DFT results

* PdPt3GeSi3 (Pm): LDA calculated band gap 0.00 eV
* MgCdZnO3 (P3m1), neutral Va_Cd defect, 24 atoms/cell: r2SCAN+D4 net spin moment of the cell 2 μB, largest spin moment on one atom 0.267 μB
* ordered Ga0.25Al0.75As(11-20) (R3m), 10.0 Å thick film: LDA surface energy 0.88 J/m²
* HgS (P63mc), Bi substituting for S (site 1 of 2), under +0.75% of biaxial strain in the (0001) plane, 1 in 16: MACE-MPA-0 (machine-learned potential) substitution energy 1.22 eV
* HfS2, sheet: revPBE electron affinity 4.99 eV
* In4Sb3P (P-43m): PBE+D3 energy of mixing from InP and InSb in the F-43m structure 32.60 meV/atom
* CsLiAu2S2 (C2/m): LDA (remark: doubtful: it includes the strain energy of another functional's geometry) formation energy -0.67 eV per atom
* ScTaO4 (scandium tantalate) (I41/a): MACE-MPA-0 (machine-learned potential) volume 11.2 Å³ per atom
* ZnSiO3 (zinc metasilicate) (Imm2), neutral Va_Si defect (site 2 of 2), 30-atom supercell, elemental reference states: PBEsol formation energy 12.62 eV
* HfS3 (hafnium trisulfide), two-dimensional crystal: vdW-DF2 electron affinity 5.02 eV
* In10AlGaTe12, two-dimensional crystal: LDA (remark: doubtful) ionization potential 5.56 eV
* GaTaO4 (gallium tantalate) (Cmc21): revPBE mean electron effective mass 0.74 electron masses
* FePtNi2 (Pmmm), (110) surface, 6.3 Å film: SevenNet-l3i5 (machine-learned potential) surface energy 1.99 J/m²
* GaAl2Sb2As(100) (Imm2), 6.4 Å thick film: PBE ionization potential 4.98 eV
* GeSi5 (P3m1): HSE06@PBE calculated widest gap near the Fermi level 1.121 eV, calculated gap between filled and empty levels 1.121 eV
* HgZn3S2Se2 (Amm2), Sb_S defect (next to 4 Zn), Sb doping level: 12.5%: PBE+D3 (remark: doubtful: a missing or small moment may come from starting with too little spin, or none) calculated gap between filled and empty levels 0.000 eV
* NiO (Fm-3m), (001) surface, 12.6 Å film: PBE (remark: not the ground state) mean distance to the nearest neighbour 2.057 Å, distance between the film's outermost nuclei 10.52 Å, shortest distance between two atoms 2.028 Å
* ordered AlAs0.8Sb0.2(11-20) (R3m), 8.2 Å thick film: LDA electron affinity 4.49 eV
* WMoO6 (P4mm), neutral O vacancy (next to 1 W), 32-atom cell: PBE mean outward shift of the defect site's first shell of neighbours 0.471 Å, largest shift of a host atom 0.471 Å
* ordered PbGe2.5Si2.5 (P3m1), neutral Va_Ge defect (site 3 of 5), 36 atoms/cell: PBEsol mean outward shift of the defect site's first shell of neighbours -0.480 Å, largest shift of a host atom 1.122 Å
* Hf2N2O(100) (C2/m), 17.8 Å thick film: PBE calculated band gap 1.97 eV
* tetradymite-type Sb2SeTe2 (R-3m), two-dimensional crystal, 2L: LDA electron affinity 4.64 eV
* ordered Zr0.5Ti0.5Si2(010) (Amm2), 7.2 Å thick film: PBE surface energy 1.90 J/m²
* V3B2(100) (P4/mbm), 5.7 Å thick film: PBE work function 4.08 eV
* NaLiNb2O6 (R3), neutral Va_Nb defect (site 1 of 2), 40-atom supercell, elemental reference states: LDA formation energy 17.35 eV
* NbP (niobium phosphide) (I41md), (110) surface plane, 5.9 Å thick film: PBE work function 3.79 eV
* HInO2 (Pmn21), neutral F_i defect, 32 atoms/cell: r2SCAN net spin moment of the cell 1 μB, largest spin moment on one atom 0.309 μB
* CuI (P3m1), sheet, 3 layers: LDA electron affinity 3.39 eV [measured: CuI (F-43m): electron affinity = 3 eV]
* 15R-ZnS (R3m), (11-20) surface, 7.6 Å film: PBEsol ionization potential 6.15 eV [measured: ZnS (phase not stated): ionisation energy = 7.5 eV (photothreshold)]
* rocksalt table salt(110) (Fm-3m), 11.9 Å thick film: WC ionization potential 6.26 eV [measured: NaCl (Fm-3m): ionisation energy = 8.54 eV (photoelectric threshold)]
* rocksalt lanthanum antimonide, Hf_La defect, 1 out of 16: PBEsol density of states within about 0.4 eV of the Fermi level 0.207 states/eV per atom
* Hf2ZrTiO8 (I-42m), neutral Va_O defect (4-fold site), 24 atoms/cell: HSEsol calculated widest gap near the Fermi level 3.069 eV, calculated gap between filled and empty levels 1.657 eV